uvarovite garnet Ca3Cr2Si3O12 by r2SCAN+U => net magnetic moment 0.00 μB per atom
tetragonal Fe2Sb (#129), (001) face, slab: large by the study of adsorption in BEEF-vdW (on RPBE's structures) => spread of the adsorption energy of H over BEEF-vdW's ensemble 0.15 eV, spread of the adsorption energy of Cl over BEEF-vdW's ensemble 0.12 eV, spread of the adsorption energy of H less that of Cl over BEEF-vdW's ensemble 0.13 eV
orthorhombic SrZnO2 (strontium zincate) (#62) by r²SCAN => density 5.59 g/cm³, energy above competing phases -13 meV/atom, cohesive energy 4.56 eV/atom
orthorhombic Ta3VNi2 (#42) by r²SCAN => spin polarisation of the current, negative for the minority spin 0.00 %, lowest plasma frequency of any direction 2.33 eV, highest plasma frequency of any direction 3.48 eV, resistivity times mean free path 14.0 10⁻¹⁶ Ω m², resistivity times mean free path, along the best axis 10.0 10⁻¹⁶ Ω m², resistivity times mean free path, along the worst axis 20.7 10⁻¹⁶ Ω m²
cubic RuPdAs6 (#201) by r2SCAN+rVV10 => formation energy -0.33 eV per atom
Rb7TlCrMo7Sb8O48 (Cm), (010) surface, no spin by r²SCAN => ionization potential 6.56 eV
triclinic IrS2 (iridium disulphide) (#2), (001) face by r²SCAN => work function 5.72 eV
orthorhombic Hf3As2 (#62), (013) face by r²SCAN => work function 3.74 eV
Gd2IrO6 (P321) by r²SCAN => volume 13.9 Å³ per atom
Cs3VO3(O2) (Cm) by r²SCAN => formation energy -1.99 eV per atom
Nb13N16 (Pm-3n) by r²SCAN => formation energy -1.21 eV per atom
FeSbO4 (I41md) by HSE06 => net magnetic moment 0.00 μB per atom
tetragonal CaBeF4 (calcium tetrafluoroberyllate) (#141) by r²SCAN => formation energy -3.91 eV per atom
trigonal RbCuPtS3 (#162), elements: metals by r²SCAN => energy of the cheapest swap of two unlike atoms 2.39 eV
monoclinic Zr6Pb2C3Bi4 (#12) by r²SCAN => volume 23.3 Å³ per atom
trigonal Ga2Ti49O25 (#156) by r²SCAN => volume 12.2 Å³ per atom
hexagonal GaTaN2 (#194) by r²SCAN => net magnetic moment 0.00 μB per atom
La3Al2Se7 (P3) by r2SCAN+rVV10 => net magnetic moment 0.00 μB per atom
monoclinic InAlO3 (#12), H interstitial by derived from HSE06, and from a hydrogen-like model (on r2SCAN's band mass), and from the study of a defect (r2SCAN, against HSE06's band edges) => formation energy of H⁺ at hydrogen's donor level 1.96 eV
tetragonal ordered In0.5Al0.5P (#122) by HSE06 => volume 22.9 Å³ per atom
monoclinic Ga3RhO6 (#12) by HSE06 => calculated least direct gap 3.29 eV
Ca8Hf3GeO16 (P21/m), (110) surface by r²SCAN => surface energy 1.15 J/m²
trigonal La4Ir2O9 (#150), (0001) face by r²SCAN (remark: may be polar) => surface energy 1.05 J/m²
NaHg2InS4 (I-42m) by r2SCAN+rVV10 => binding energy of a hydrogen-like donor 11.6 meV, orbital radius of a hydrogen-like donor 45.0 Å, static permittivity that screens a point charge 13.8
triclinic Sr16Bi7PdPtSc7O48 (#2), (110) face by r²SCAN => surface energy 1.16 J/m²
brizziite (sodium metaantimonate), H interstitial by derived from HSE06, and from the study of a defect (r2SCAN, against HSE06's band edges, with one trapped carrier's self-interaction removed), and from the study of a defect (r2SCAN, against HSE06's band edges) => formation energy of H⁺ at hydrogen's donor level 1.31 eV
orthorhombic NbGe2 (niobium digermanide) (#66) by r²SCAN => bulk modulus 151 GPa
PbBi22TcAs8Se24 (P1) by r2SCAN+rVV10 => largest atomic moment 1.97 μB, magnetisation 0.00 T, lead of parallel spins over the best other order -2 meV per magnetic atom
monoclinic Mg2C3 (dimagnesium tricarbide) (#12), (010) face by r²SCAN => ionization potential 4.24 eV
hexagonal Sc12Hf11WN24 (#187), (10-10) face by the study of adsorption in HSE06+D4 (starting from r2SCAN's structures) (remark: on one of two sides that nearly tie) => adsorption energy of H by HSE06+D4 -1.17 eV
Be3TaN3 (P-6m2) by r²SCAN => bulk modulus 265 GPa
trigonal DyYF6 (#150) by r²SCAN => volume 11.4 Å³ per atom